Simulation summary

formula & case & theory & remark & log10(reaction probability per collision from the gas) at 300 °C, site blocking by the layer ignored \\
\hline
H elimination from adsorbed SiH$_3$CH$_3$ to adsorbed SiH$_2$CH$_3$ on Si-terminated PtSi(011) (lattice axes b < a < c) carrying 7.6 F/nm² & A = 1.58 nm² & harmonic transition-state theory on optB88-vdW//rev-vdW-DF2 & the same calculation in rev-vdW-DF2 missed its lab check on clean surfaces' barriers; the layer has a lower arrangement that the search missed; the saddle has no imaginary mode on a rigid slab; the surface itself rearranges; counts from the reactant's rearranged layer; the top may be too high, as its layer is in a higher form than the reactant's; may include a further rebuilding of the surface; any barrier to entering the layer is left out & -5.7 \\